DFT results

| crystal | symmetry | theory | ⟨ħω_p⟩ [eV] |
|---|---|---|---|
| ZrMoP | P-62m | PBE, from the Fermi surface | 2.18 |